crystal & symmetry & system & functional & remark & result \\
\hline
Al(CH$_{3}$)F$_{2}$* on Ru(0001) & - & - & detailed balance with unit sticking on rev-vdW-DF2 & this method missed its lab check on binding energies; some starts fell apart, so it may be short-lived & log10(k$_{d}$/s⁻¹) for desorption at 200 °C 2.7; log10(k$_{d}$/s⁻¹) for desorption at 300 °C 5.1; log10(k$_{d}$/s⁻¹) for desorption at 400 °C 6.8 \\
N on O's site in amorphous In-Zn oxide (In:Zn = 2:1) & - & at an O site originally bonded to In at 2.10 Å, In at 2.18 Å, In at 2.26 Å, In at 2.26 Å & HSE06 (relaxed in HSE06) & a learned potential made the glass; not checked against measurements, and a related check on crystals missed; one site in one model & (+/0) charge transition level below the CBM -0.23 eV; (0/-) charge transition level below the CBM 0.45 eV; (+/-) charge transition level above the VBM 1.82 eV; (+/0) charge transition level above the VBM 2.16 eV; (0/-) charge transition level above the VBM 1.49 eV \\
Cl at an interstitial site in amorphous In-Ga oxide (In:Ga = 2:1 at. ratio) & - & three-coordinate chloride site when q = -1, r(In–Cl) = 2.61, 2.61 and 2.89 Å, E$_{C}$ − E$_{F}$ = 0, ½Cl$_{2}$ reference state & HSE06 & a learned potential made the glass; not checked against measurements; one site in one model & ΔE$_{f}$ (charge -1) -0.04 eV \\
pristine RuAl (110) facet & - & O atom (bonded to C, and to Al and Ru of the surface) of intact adsorbed HCOOH, surface concentration Γ = 1.00 nm⁻² & RPBE ΔSCF on r²SCAN+rVV10 geometries & not checked against measurements; at best metastable, as a reacted form is lower & BE(O 1s) + Φ(adsorbate-free surface) − BE(O 1s, O bonded to C in HCOOH gas) -2.83 eV \\
P substituting for Al at the (211) twin boundary in θ-CuAl2 & - & one solute atom per 0.74 nm² & r²SCAN & not checked against measurements; a lower, rearranged form isn't counted & ΔW$_{sep}$ per solute atom (Rice-Wang), as-cleaved solute site, negative for embrittlement -0.25 eV; change in the Griffith work of interfacial separation due to the solute (solute left at the site where cleavage finds it) -0.05 J/m2; surface segregation energy from a substitutional site in bulk CuAl$_{2}$, solute left at its as-cleaved site (negative if bound) -0.58 eV \\
B1 MgO & - & As$_\text{O}$, 1 × 10^20 defects per cm^3, each with charge +1 and 2 unpaired electrons, no phonon scattering by free carriers & r²SCAN + T-matrix and Boltzmann transport & this method missed its lab check on dopants that give free carriers; leaves out scattering by the defect's spin or reorientation & lattice thermal conductivity κ$_{L}$ at 300 K in the mass-only approximation for defect scattering 44.8 W/m-K \\
ScAl7N8 & Cm & Ge on Al's site, an ordered alloy, on the 2a site with 4 N neighbours at a mean 1.91 Å, with the pure elements as reservoirs & HSE06 & not checked against measurements & ΔH$_{f}$ (E$_{F}$ = E$_{VBM}$ + E$_{g}$/2) 2.75 eV; thermodynamically stable charge state at E$_{F}$ = E$_{VBM}$ + E$_{g}$/2 1 e; charge-state +1 formation energy (E$_{F}$ at the VB maximum) 0.06 eV; charge-state -1 formation energy (E$_{F}$ at the VB maximum) 8.91 eV; charge-state -3 formation energy (E$_{F}$ at the VB maximum) 19.52 eV \\
Si–H oxidation in Si(SiH$_{3}$)$_{2}$F–H (Si model cluster) by HO$_{2}$⁻(aq) & - & multistep oxidation in 1 M etchant with 3 extra explicit solvent waters & ωB97M-V/C-PCM//B3LYP-D4 & this method missed its lab check; the change with temperature is unreliable; probably too high, as this functional overestimates saddles with a long O-O bond & base-10 logarithm of the per-bond Eyring rate in s⁻¹ at 80 °C and an etchant concentration of 1 mol L⁻¹ 1.9 \\
gas-phase reaction In(iPr-fmd)3 + H2O → In(OH)(iPr-fmd)2 + HiPr-fmd & - & iPr-fmd: N,N'-diisopropylformamidinato & ωB97M-V & not checked against measurements; the saddle lies below the separated products; the reactants first form a complex; the barrier from the reactants' complex may be much higher & enthalpy of activation, ΔH‡, at T = 298 K for a single step, with separated reactants as the zero of enthalpy -35.3 kJ/mol; single-step Gibbs energy of the transition state relative to separated reactants at 298 K and 1 bar 8 kJ/mol; single-step Gibbs energy of the transition state relative to separated reactants at 500 K and 1 bar 37 kJ/mol; single-step Gibbs energy of the transition state relative to separated reactants at 700 K and 1 bar 65 kJ/mol; activation entropy at 298 K and 1 bar for a single step, relative to separated reactants -144 J/(mol K) \\
Ge-I & - & Pt$_\text{i}$ & r²SCAN & - & Q$_{Bader}$(Pt), q = 0 -0.72 e \\
perovskite CaTiO3 with 3 Sn for Ti in 8 formula units & - & one quasi-random cell, stress-free, space group P1, pseudocubic axes a ≤ b ≤ c, single domain at 0 K and fixed strain & LDA & the same calculation in r2SCAN+rVV10 missed its lab check; the cell is polar, so this may be a frozen ferroelectric's response; r2SCAN+rVV10 overestimates undoped CaTiO3's permittivity & directionally averaged static relative permittivity ε$_{r}$ 86.6; total (electronic + ionic) dielectric constant along a 105; static dielectric tensor component ε$_{bb}$ 107; static ε$_{r}$ along c 47.3 \\
perovskite SrHfO3 & - & stress-free, space group Pnma, pseudocubic axes a ≤ b ≤ c & r²SCAN+rVV10 & not checked against measurements & average cation–anion–cation bond angle between linked octahedra 157.5 °; largest deviation of α, β or γ from 90° 0.3 ° \\
Σ65 (810)[001] symmetric tilt grain boundary in fcc Rh & - & - & RPBE & the same calculation in r2SCAN missed its lab check & σ$_{GB}$ (grain boundary energy) 1.356 J/m2 \\
gas-phase ion-pair formation e⁻ + Mo(NtBu)2F2 → Mo(NtBu)F2⁻ + NtBu⁺ (rearranged) + e⁻ & - & - & B2GP-PLYP-D3(BJ)//ωB97X-D3(BJ) & not checked against measurements & thermochemical threshold at 0 K 9.89 eV \\
SiO$_{2}$(101) surface in the α-cristobalite phase with a silanol number of 4.9 OH/nm² (single silanols) & - & etch step (*O)3SiBr + HF(g) + H2O(g) → (*O)2SiBrF + *OH + H2O(g) (HF breaking the Si-O back bond, with H2O as the proton's relay), in-plane cell area of 1.63 nm² & HSE06-D3(BJ)//r²SCAN+rVV10 with a CCSD(T) cluster correction & not checked against measurements & pre-reaction coadsorption energy of the two molecules (negative values indicate binding) -1.19 eV; E(separated products) − E(separated reactants) 0.74 eV; reaction energy from separated reactants to adsorbed products 0.06 eV \\
gas-phase reaction SbCl2(NH2) → SbCl2 + NH2 & - & - & a collision-limit estimate on ωB97M-V//PBE0-D3(BJ) & not checked against measurements & upper bound on log10(k∞/s⁻¹) at 200 °C -13.3; upper bound on log10(k∞/s⁻¹) at 300 °C -7.9; upper bound on log10(k∞/s⁻¹) at 400 °C -4.1 \\
the reaction SiH4* → SiH3* + H* on Mo(110) precovered with 1.7 (CH3)3CN per nm² & - & 1.75 nm² cell & r²SCAN+rVV10//rev-vdW-DF2 & the same calculation in rev-vdW-DF2 missed its lab check on clean surfaces' barriers; no saddle was found on the path; the clean surface's value is doubtful; the clean surface's cell may differ in width & E$_{max}$(covered) − E$_{max}$(clean) along the proposed path, each referenced to the gas -0.14 eV \\
gas-phase reaction TaCl5 + NH3 → TaCl4(NH2) + HCl & - & - & transition-state theory on r²SCAN-D4//PBE0-D3(BJ) & not checked against measurements; the barrier from the reactants' complex may be much higher & log10 of the rate per molecule in s⁻¹ at a co-reactant partial pressure of 100 Pa and 200 °C 0.1; log10 of the rate per molecule in s⁻¹ at a co-reactant partial pressure of 100 Pa and 300 °C 0.6; log10 of the rate per molecule in s⁻¹ at a co-reactant partial pressure of 100 Pa and 400 °C 0.9 \\
transformation of SiF(SiH$_{3}$)$_{3}$ plus H$_{3}$PO$_{4}$ into HF plus Si(SiH$_{3}$)$_{3}$(OP(O)(OH)$_{2}$) under aqueous conditions & - & non-ionized species at 1 mol·L⁻¹ in pure water, solvent not modeled explicitly & PBE0-D3(BJ)/SMD//B3LYP-D4 & checked against only a few measurements; the continuum hydrates HF too weakly & reaction free energy at 25 °C 29.1 kJ/mol \\
substitutional Ta at the Si site 2.1 Å below the Ru/Si-terminated CsCl-type RuSi(110) surface & - & - & rev-vdW-DF2 & this method missed its lab check on pure metals & substitution energy E$_{sub}$ (Ta on the Si site, elemental solid reference states) 0.08 eV; segregation energy ΔE$_{seg}$ referenced to a like site 4.2 Å beneath the surface (negative values favour this site) -0.32 eV \\
adsorbate-free Si(100) with buckled Si-Si dimers in a p(2×2) arrangement & - & C atom (bonded to 3 H and In; one of 3 alike) of intact adsorbed InMe3, surface concentration Γ = 0.85 nm⁻² & HSE06 ΔSCF on r²SCAN+rVV10 geometries & its lab check passed, but had no case like this; at best metastable, as a reacted form is lower & C 1s XPS peak position on a binding-energy scale zeroed at the adsorbate-free surface's vacuum level and calibrated with one measured line 287.25 eV \\
amorphous HfAl$_{2}$O$_{5}$ network & - & reaction Al-O + H2O → Al-OH + H-O of one molecule with one Al-O bond, one scissile bond (1.71 Å, chosen for a low TS), attacked Al center bound to 4 O, leaving-group O to 2 Al and 1 Hf at 123° and 128° to the scissile bond & r²SCAN+rVV10 & a learned potential made the glass; other bonds change too & zero-point vibrational energy correction for the pre-reactive complex with respect to the separated molecule and glass 0.11 eV \\
clean Pt(111) & - & one impact of a neutral 14.3 eV Xe atom, θ$_{i}$ = 45° from the normal, impact parameters b$_{1}$ = 1.84 Å and b$_{2}$ = 1.91 Å (both top-layer Pt), T$_{s}$ = 0 K, depth = 0 at the topmost host atom, negative above & r²SCAN molecular dynamics & one trajectory, not a mean & distance of the incident particle from the nearest target atom 90.2 fs into the simulation 2.22 angstrom; distance of the incident particle from the nearest target atom 108.2 fs into the simulation 2.15 angstrom; distance of the incident particle from the nearest target atom 116.3 fs into the simulation 2.10 angstrom; distance of the incident particle from the nearest target atom 129.3 fs into the simulation 2.28 angstrom; distance of the incident particle from the nearest target atom 170.5 fs into the simulation 3.24 angstrom; distance of the incident particle from the nearest target atom 210.8 fs into the simulation 3.87 angstrom \\
anosovite-type Ta$_{3}$N$_{5}$ & - & Zn$_\text{i}$ & r²SCAN & - & Q$_{Bader}$(Zn), q = +2 1.17 e \\